Computed values

[BLYP+D3(BJ)] α-AgGaO2 in R-3m, +3% uniaxial strain along [1-100]: energy relative to the unstrained cell = 6.168 meV/atom, uniaxial stress, positive in tension = 5.257 GPa
[HSE12s] tetragonal GeSi5 in I-4m2, No. 119, [110] axis strained by -3%, remaining dimensions unchanged: theoretical smallest direct gap = 1.066 eV
[PBEsol] monoclinic Y6C3Se2S in C2/m, No. 12: bulk modulus = 106 GPa
[OFR2] orthorhombic Ta3WCo2 in Fmm2, No. 42: energy of formation = -0.19 eV per atom
[BEEF-vdW] rhombohedral ZnLaLuSiO6 in R3, No. 146 (remark: without LO-TO splitting): top optical phonon = 701 cm⁻¹
[LDA (VWN)] tetragonal Nb2Pd in I4/mcm, No. 140, -2.4% biaxial strain in (001), no Poisson relaxation: density of states within about 0.2 eV of the Fermi level = 1.114 states/eV per atom
[PBEsol+D3] rhombohedral K3Ag3Sb2 in R-3m, No. 166 (remark: doubtful): hole mass (harmonic mean over directions) = 0.617 m_e
[r2SCAN] Zr2Pt in Immm: density = 10.48 g/cm³, mean distance to the nearest neighbour = 2.893 Å, lattice constant a = 3.369 Å, lattice constant b = 3.374 Å, lattice constant c = 10.52 Å, mean distance from the Pt site to its 12 nearest neighbours = 3.052 Å
[MACE-MPA-0 (machine-learned potential)] Ta2WNi in P4/mmm: lowest optical phonon at the zone centre (negative if imaginary) = 79.70 cm⁻¹
[MACE-MPA-0 (machine-learned potential)] orthorhombic Ru2AlNi in Pmm2, No. 25 (remark: without LO-TO splitting): top optical phonon = 294 cm⁻¹
[PET-OMat-S (machine-learned potential)] tetragonal SrCdZn in P4/nmm, No. 129 (remark: doubtful: it relaxed to a cell whose proportions differ from the given one's by over 8%): shear modulus (Hill average) = 13.45 GPa, Young's modulus (Hill average) = 35.23 GPa, elastic constant C11 = 41.08 GPa, elastic constant C12 = 28.40 GPa, elastic constant C13 = 22.33 GPa, elastic constant C33 = 49.79 GPa
[PBEsol] Hf2W2CN2 in Imm2: elastic Debye temperature = 449.2 K
[HSE06] rhombohedral InGeTe2 in R-3m, No. 166: volume = 28.1 Å³ per atom
[PET-OMAD-S (machine-learned potential)] AlB2N2P in I-4m2, +1.5% uniaxial strain along [001]: energy relative to the unstrained cell = 2.139 meV/atom, uniaxial stress, positive in tension = 4.783 GPa
[r2SCAN+SOC] BaCaAuAg in Amm2: energy of formation = -0.52 eV per atom
[HSE06] orthorhombic ordered Mg0.4Cd0.6S0.8Se0.2 in Imm2, No. 44, biaxially strained by +1.5% in the (001) plane: theoretical smallest direct gap = 2.670 eV
[HISS] hexagonal ordered Ba0.5Ca0.5Se in P63/mmc, No. 194: volume = 30.8 Å³ per atom
[PBEsol] CsMgSb in P4/nmm (remark: without LO-TO splitting): top optical phonon = 253 cm⁻¹
[B3LYP] monoclinic SrCaSn3O8 in Cm, No. 8: theoretical smallest direct gap = 4.791 eV
[SevenNet-l3i5 (machine-learned potential)] hexagonal SrPdO3 in P6322, No. 182: lowest optical phonon at the zone centre (negative if imaginary) = 45.15 cm⁻¹
[HSE06] trigonal In2AlNP2 in P3m1, No. 156: theoretical band gap = 0.00 eV
[r2SCAN] L12 Ni3Mn, lattice fixed to that of Ni3Pd: density of states within about 0.2 eV of the Fermi level = 0.506 states/eV per atom, spin polarisation near the Fermi level = -37.25 %, largest spin moment on one atom = 3.700 μB [expt.: unstrained Ni3Mn (Pm-3m): ordered moment 3.2 μB (for Mn, ordered alloy)]
[r2SCAN] rhombohedral In5Ga2P5As2 in R3m, No. 160: volume = 24.9 Å³ per atom
[TPSS] orthorhombic Yb2Ag3RuSi4 in C222, No. 21 (remark: doubtful: it includes the strain energy of another functional's geometry): energy of mixing from YbRu2Si2 and YbAg2Si2 in the I4/mmm structure = 44.51 meV/atom
[r2SCAN] Zr2Al in I4/mcm, on the lattice of Zr2Si: resistivity from phonons at 300 K (in the basal plane) = 44.91 μΩ cm, resistivity from phonons at 300 K (along c) = 28.71 μΩ cm, electron-phonon coupling constant λ = 0.514, electrons' mean free path at 300 K = 3.493 nm [expt.: unstrained Zr2Al (phase not stated): resistivity 80 μΩ cm (293 K)]
[TPSS] tetragonal K3In2Br5 in I4/mmm, No. 139: theoretical smallest direct gap = 1.944 eV
[r2SCAN] monoclinic NbW4Mo in C2/m, No. 12, external pressure of 2 GPa: density of states within about 0.2 eV of the Fermi level = 0.373 states/eV per atom
[optPBE-vdW] cubic MgSc2Ir in Fm-3m, No. 225: energy of formation = -0.60 eV per atom
[r2SCAN] tetragonal Mg2Sc2Si2O in I4/mmm, No. 139: energy of formation = -1.14 eV per atom
[SOGGA11-X] tetragonal CuHg2BSe4 in I-4, No. 82: theoretical smallest direct gap = 2.438 eV
[PBEsol] rhombohedral LuZnPO in R-3m, No. 166, [1-100] axis strained by -2.4%, remaining dimensions unchanged: lowest optical phonon at the zone centre (negative if imaginary) = 81.90 cm⁻¹
[r2SCAN] ZrSiC2 in P63mc, -2.25% biaxial strain in the (0001) plane, other dimensions held: theoretical band gap = 1.02 eV